PBEsol on rescaled r²SCAN geometries gives a free-standing (112) nanofilm (thickness 0.23 nm) of titanium trialuminide [I4/mmm, No. 139] (D022 structure, 1 atomic layer, 300 K, current along [11-1]) (remark: not checked against measurements) a ballistic conductance per unit width G/W of 2.63 G₀/nm, a Sharvin conductance per unit area of 0.894 ×10¹⁵ S/m², a bulk-normalized ballistic conductance per area of 1.74, a (σ/τ)/(σ/τ)_bulk at equal constant τ of 1.85 and a percentage of ballistic conductance carried by majority-spin electrons of 70 %.

harmonic transition-state theory on optB88-vdW//rev-vdW-DF2 gives the reaction Ti(CH3NCH2)(N(CH3)2)3* → Ti(N(CH3)2)3* + CH3NCH2* on Al-terminated γ-TiAl(110) (remark: the same calculation in rev-vdW-DF2 missed its lab check on barriers; a lower path, on which other bonds change too, may exist) a log₁₀ of the forward rate constant kf (s⁻¹) at 200 °C of 7.3, a log₁₀ of the forward rate constant kf (s⁻¹) at 300 °C of 8.5, a log₁₀ of the forward rate constant kf (s⁻¹) at 400 °C of 9.3 and a log₁₀(k_−1/s⁻¹), reverse step, per site with θ = 1 for each reacting adsorbate, T = 300 °C of 0.6.

DD-PBE0 on HSE06 geometries predicts that a N substitutional on O in IGZO [P2/m, No. 10] (Ga and Zn ordered in rows, charge 0, spin 1/2, on the O site with 2 Ga and 2 Zn at a mean 2.03 Å, about Cs symmetry, nucleus: In with 6 O at 2.14 to 2.22 Å, 3.22 Å from the atom with the most spin) has an e²Qq/h of ¹¹⁵In of 152 MHz and a Voronoi atomic spin population ρ of -0.001 electrons.

PBE0-D3(BJ) gives the gas-phase reaction MoCl4(thf)2 + H2 → MoHCl3(thf)2 + HCl (thf: tetrahydrofuran) (remark: not checked against measurements) a heat of reaction at 298 K (ΔH, negative if exothermic) of 113.0 kJ mol⁻¹ and a reaction entropy at a temperature of 298 K and a pressure of 1 bar of 49 J/(mol K).

rev-vdW-DF2 predicts that the reaction Ta(CH3)* + H* → Ta* + CH4* on Al-terminated Al3Ta(110) (remark: this method missed its lab check; the saddle is only one stage's, and another may be higher; a lower minimum lies just before the saddle; DFT didn't follow the whole path) has an ETS − EIS, with the reactants adsorbed separately as the initial state of 0.47 eV.

r²SCAN predicts that dissolved Ag in WC [P-6m2] (rich limits set by the pure elements or spontaneous vacancies, ignoring other compounds) (remark: not checked against measurements) has a W-rich equilibrium activation enthalpy of interstitial diffusion, with its most stable site as the zero of energy of 9.86 eV and a C-rich equilibrium activation enthalpy of interstitial diffusion, with its most stable site as the zero of energy of 10.32 eV.

r²SCAN-D4/SMD//B3LYP-D4 predicts that the aqueous cleavage of the Si-N bond of Si(NHSiH3)3-NH2 (a cluster model of silicon nitride) by H3PO4 (3 further explicit waters, etchant at 1 mol/L, associative path) (remark: this method missed its lab check; ωB97M-V's Si-N barriers are far below those from measured etch rates) has a free energy of activation ΔG_act (25 °C, max. rise from reactants or any prior minimum) of 26.9 kJ mol⁻¹ and a decadic logarithm of the Eyring–Polanyi rate per bond in s⁻¹ at 25 °C with etchant at 1 mol dm⁻³ of 8.1.

r²SCAN gives CoSi2 [Fm-3m] (fluorite-type structure, under a constant hydrostatic pressure of 4 GPa, in tension along [100], other stresses relaxed, stress and strain counted from the hydrostatic state) (remark: run without spin, though a magnetic state lies lower at the highest stress; past the first instability in r2SCAN) a true stress at 60% elongation of 46.9 GPa, a true stress at 62.5% elongation of 46.7 GPa, a true stress at 65% elongation of 46.4 GPa and a true stress at 67.5% elongation of 45.9 GPa.

r²SCAN gives a Sc–Si defect pair (Sc_{Si}–Si_{C}) in 4H-silicon carbide [P6₃mc, No. 186] (4H polytype, charge 0, C3v symmetry, local vibrational mode: the only one, 2-fold degenerate, in a phonon gap) a proportion of the vibrational mode's kinetic energy localised on the silicon of the defect of 0.39, a mode kinetic energy fraction on the largest contributor of the 3 Si neighbors 2.17 Å from the defect's Si of 0.15, a fraction of the mode's kinetic energy on one Si atom 2.17 Å from the defect Si (2nd largest among 3 such atoms) of 0.15 and a weight in the mode's kinetic energy distribution (KED) of a single Si at 2.17 Å from the defect Si, 3rd highest of 3 such atoms of 0.15.

RPBE//r²SCAN+rVV10 gives the removal of one surface atom as YF3(g) on HF-adsorbed bixbyite Y₂O₃(111) (9.3 HF/nm², initially bare) (1.94 nm² surface cell) (remark: not checked against measurements; a rebuilt layer, which a real surface needn't reach; an upper bound) a ΔE_removal at the most favorable site found, with any ligands drawn from the surface of 2.34 eV.

r²SCAN predicts that H-doped Σ3 (111)[11̄0] symmetric tilt grain boundary in bcc W (solute coverage of one atom per 0.70 nm²) (remark: this method missed its lab check) has a segregation energy at the most stable site, relative to an interstitial site in bulk W (negative = favorable segregation) of -1.18 eV.

PBE0-D3(BJ) gives the gas-phase reaction Mo(NMe2)6 → MoH(NMe2)5 + MeN=CH2 (remark: not checked against measurements) a heat of reaction at 298 K (ΔH, negative if exothermic) of 175.5 kJ mol⁻¹ and a reaction entropy at a temperature of 298 K and a pressure of 1 bar of 230 J/(mol K).